r²SCAN predicts that intermetallic Fe₅Al₄ [I4/mmm] has a cell volume per atom of 12.7 Å^3/atom.
r²SCAN+rVV10 gives ZrBrCl [Pnma] a cell volume per atom of 24.1 Å^3/atom.
HSE gives TaMg₃O₃F₅ [Pmm2] a calculated smallest direct gap of 5.45 eV.
r²SCAN predicts that manganese iron boride (MnFe₂B) [I-4] has a largest local moment of 2.72 Bohr magnetons, a magnetisation μ0M of 2.20 T, a modulus of the electron spin polarization P(EF) of 30 % and an energy gain of the FM state over the most stable alternative spin configuration of 86 meV per magnetic atom.